First-principles data

At the r2SCAN+rVV10 level, an isolated slab with 6 metal-atom layers built from bulk P42/nmc Hf0.5Zr0.5O2 in the (110) orientation (Miller indices referred to a 3.6 × 3.6 × 5.2 Å cell, alternating Hf and Zr planes, 1 HCl adsorbed per 26 Å² cell on each surface) (remark: not checked against measurements; it may have no barrier to the lower form; sensitive to the arrangement of H; only metastable) shows an abs. face-to-face vacuum-level offset of 0.01 eV and a ΔIP vs. bare film (bulk VBM reference, mean of both surfaces) of -0.40 eV.
According to transition-state theory on HSE06-D3(BJ)//r2SCAN+rVV10, the reaction OH* + BuSH → SBu* + H2O (BuSH = butanethiol) on methylated amorphous SiO2 (a model of SiOCH), with 2.8 Si-CH3 and 1.4 OH per nm² (1.45 nm² cell, gas at 10 Pa) (remark: r2SCAN+rVV10 missed its lab check on sticking probabilities; one patch of a glass that a learned potential made; the slab may have a lower form; with estimated vibrations) has a log10 of the net rate per site in s⁻¹ at 150 °C, ignoring competing reactions of -12.4, a log10 of the net rate per site in s⁻¹ at 250 °C, ignoring competing reactions of -10.3, a log10 of the net rate per site in s⁻¹ at 350 °C, ignoring competing reactions of -8.8 and a log10 of the net rate per site in s⁻¹ at 450 °C, ignoring competing reactions of -7.8.
At the HSE06 on r2SCAN+rVV10 geometries level, wurtzite GaN alloyed with Ca and Hf at 12.5% and 12.5% of the cation sites, respectively (no applied stress, one quasirandom Ga36Ca6Hf6N48 supercell, single-domain homogeneous reversal by way of the h-BN-type structure) shows a calculated band gap (at the transition state) of 2.28 eV.
At the rev-vdW-DF2 level, the reaction Si2H6* + Cl* → SiH3SiH2* + HCl* on Si-terminated TiSi(210) (axes b < c < a) (remark: this method missed its lab check; an adsorbate has partly split; the barrier may be too low, as DFT didn't follow the whole path; the barrier may be far too high, as the path may not begin at the reactant's lowest pose) shows a ΔE‡ from the separately adsorbed reactants of 2.11 eV.
At the r²SCAN level, an O vacancy near the interface of amorphous SiO2 on amorphous InGaZnO4 (model 2) (3.2 Å into the amorphous InGaZnO4 from interface 1, total charge +2, reaction: H in the O vacancy + H on a nearby anion → the vacancy + H2) (remark: one path at one site in one model; not checked against measurements) shows a forward reaction barrier of 1.99 eV.
At the LAK on r2SCAN geometries level, an O atom (bonded to 1 In, 1 Ga and 2 Zn; 3.17 Å from the defect) at an O vacancy holding one H (charge -1; as H on metal; the missing O was bonded to 2 In and 1 Zn; nearest metals In at 1.6 Å, In at 1.8 Å, Zn at 2.2 Å, Zn at 2.6 Å and In at 3.4 Å) in low-density amorphous InGaZnO4 (5.24 g/cm³) (remark: such values missed their lab check; a learned potential made the glass; metals trap two of the electrons, and in HSE06 such forms are almost never as stable as charge +1) shows a C_Q(¹⁷O) of 2.96 MHz.
At the r2SCAN+rVV10 level, the P21/c monoclinic phase of ZrO2 with Al dopants on 6.25% of cation sites and Ta co-dopants on 6.25% (relaxed lattice parameters and positions (zero stress), one Zr28Al2Ta2O64 SQS, no configurational averaging) shows an effective number of nearest neighbors of O of 3.3 and an average bond length of O of 2.116 angstrom.
According to HSE06 on r2SCAN geometries, an In atom (bonded to 5 O; to 6 O without the defect; 3.89 Å from the defect) at an O vacancy (charge +2; the missing O was bonded to 2 In and 1 Ga; nearest metals In at 2.2 Å, Ga at 2.5 Å, In at 2.5 Å, Zn at 3.4 Å and In at 3.9 Å) in amorphous In-Ga-Zn oxide (In:Ga:Zn = 1:1:2) (remark: such values missed their lab check, which had only other elements; a learned potential made the glass; includes a lasting rearrangement of the glass) has a ¹¹⁵In C_Q of 113 MHz.
At the optB88-vdW//rev-vdW-DF2 level, the reaction Ru(hfac)2* → Ru(CF3C(O)CC(CF3)O)(hfac)* + H* on Ru(0001) (hfac: hexafluoroacetylacetonate) (remark: the same calculation in rev-vdW-DF2 missed its lab check) shows a transition-state energy relative to the adsorbed reactant of 1.39 eV.
According to LAK, Mo2IrB2 (Pnnm, No. 58) (after r2SCAN structural relaxation, unit cell with c < a < b) has a Sharvin conductance per unit area through the (111) plane of 0.480 ×10¹⁵ S/m².
At the HSE level, the Σ9 (111)/(-1-15)[1-10] asymmetric tilt grain boundary in diamond-cubic C (remark: from thin grains and few k-points, so it can be tenths of an eV off; the two grains' band edges are offset, which narrows the gap; the boundary was relaxed in a higher electronic state) shows a calculated electronic band gap of 2.59 eV, an E_HOMO − E_VBM,bulk of 0.02 eV and a lowest unoccupied state energy referenced to the bulk conduction-band minimum of -2.67 eV.
According to r2SCAN+rVV10, the reaction O-H* + AlMe2(OiPr) → O-AlMe(OiPr)* + CH4 (AlMe2(OiPr) = isopropoxodimethylaluminium) at a full inhibitor layer of acetylacetone (enol) (bound by Hacac + OH* → C5H7O2* + H2O; 3.6 per nm²), less one molecule per cell, on a-Al2O3 (7.2 OH/nm²) (1.11 nm² supercell) (remark: not checked against measurements; one patch of a glass that a learned potential made; the slab has a lower form) has a transition-state level, with the zero of energy at the separated reactants of -0.50 eV, an energy barrier with respect to the adsorbed state of 0.98 eV, an inhibitor-induced shift in transition-state energy (inhibited minus uninhibited surface, each at its best site) of 1.40 eV, a ΔE, separated reactants → adsorbed products of -1.60 eV and a reaction energy between isolated reactants and isolated products of -1.54 eV.